Task: estimate the rev-vdW-DF2 result for CH3C(C)CH2 adsorbed on Ru(0001).
Answer: shortest bond from adsorbate C to surface Ru 2.00 Å, longest C-C bond length within the adsorbate 1.50 Å and longest C-H bond length within the adsorbate 1.14 Å